Simulation summary

formula; case; functional; remark; total electron-impact ionization cross section at 70 eV [Å²]; total electron-impact ionization cross section at 100 eV [Å²]; total electron-impact ionization cross section at 200 eV [Å²]; total electron-impact ionization cross section at 500 eV [Å²]; total electron-impact ionization cross section at 1000 eV [Å²]
gaseous TiCl(OH)2; name: chlorodihydroxotitanium; binary-encounter-Bethe (BEB) theory on G0W0 levels//ωB97X-D3(BJ); not checked against measurements; 11.3; 11.2; 9.23; 5.60; 3.44
gaseous PCl2; name: phosphorus dichloride; binary-encounter-Bethe (BEB) theory on G0W0 levels//ωB97X-D3(BJ); not checked against measurements; 10.4; 9.78; 7.39; 4.17; 2.48
gaseous GaBr; name: gallium monobromide; binary-encounter-Bethe (BEB) theory on G0W0 levels//ωB97X-D3(BJ); not checked against measurements; 7.96; 7.45; 5.75; 3.47; 2.17
gaseous Zn(allyl)2; name: bis(allyl)zinc; binary-encounter-Bethe (BEB) theory on G0W0 levels//ωB97X-D3(BJ); not checked against measurements; 19.5; 19.0; 15.4; 9.37; 5.82
gaseous Ru(EtCp)Et(CO)2; name: dicarbonyl(ethyl)(ethylcyclopentadienyl)ruthenium; binary-encounter-Bethe (BEB) theory on G0W0 levels//ωB97X-D3(BJ); not checked against measurements; 36.2; 35.5; 28.5; 16.9; 10.3
gaseous Hf(SiH3)(NMe2)3; name: tris(dimethylamido)(silyl)hafnium; binary-encounter-Bethe (BEB) theory on G0W0 levels//ωB97X-D3(BJ); not checked against measurements; 36.2; 34.7; 27.0; 15.6; 9.42
gaseous ScCp2Br; name: bromobis(cyclopentadienyl)scandium; binary-encounter-Bethe (BEB) theory on Hartree-Fock orbitals with an ωB97M-V threshold; not checked against measurements; 28.4; 27.4; 21.5; 12.5; 7.56
gaseous SbMe; name: methylantimony; binary-encounter-Bethe (BEB) theory on G0W0 levels//ωB97X-D3(BJ); not checked against measurements; 8.50; 7.77; 5.66; 3.11; 1.84
gaseous GaCl2(AsH3); name: (arsine)dichlorogallium; binary-encounter-Bethe (BEB) theory on G0W0 levels//ωB97X-D3(BJ); not checked against measurements; 15.5; 14.6; 11.3; 6.67; 4.09
gaseous VO(OH)2; name: dihydroxooxovanadium; binary-encounter-Bethe (BEB) theory on G0W0 levels//ωB97X-D3(BJ); not checked against measurements; 8.95; 9.21; 8.00; 5.07; 3.18
gaseous RuBr2(CO)2; name: dibromodicarbonylruthenium; binary-encounter-Bethe (BEB) theory on G0W0 levels//ωB97X-D3(BJ); not checked against measurements; 19.6; 19.0; 15.2; 8.99; 5.48
gaseous GeH2I2; name: diiodogermane; binary-encounter-Bethe (BEB) theory on G0W0 levels//ωB97X-D3(BJ); not checked against measurements; 15.1; 13.7; 9.83; 5.33; 3.12
gaseous ZnMe(SiH3); name: methyl(silyl)zinc; binary-encounter-Bethe (BEB) theory on G0W0 levels//ωB97X-D3(BJ); not checked against measurements; 11.1; 10.7; 8.60; 5.29; 3.32
gaseous Hf(OMe)4(AsH3); name: (arsine)tetramethoxohafnium; binary-encounter-Bethe (BEB) theory on G0W0 levels//ωB97X-D3(BJ); not checked against measurements; 29.9; 29.3; 23.6; 14.0; 8.53
gaseous BMe2(dmae); name: (2-dimethylaminoethoxy)dimethylborane; binary-encounter-Bethe (BEB) theory on Hartree-Fock orbitals with an ωB97M-V threshold; not checked against measurements; 21.3; 21.0; 16.9; 10.0; 6.10
gaseous SeH(vinyl); name: hydrido(vinyl)selenium; binary-encounter-Bethe (BEB) theory on G0W0 levels//ωB97X-D3(BJ); not checked against measurements; 10.0; 9.45; 7.17; 4.06; 2.43